Calculations on intermetallic La3Rh4In2 [#12] with r2SCAN yield a ρλ along the worst axis of 33.9 ×10⁻¹⁶ Ω m².

With r2SCAN, we obtain for Yb5Ni4Sn10 [P4/mbm] an enthalpy of formation of -0.53 eV atom⁻¹.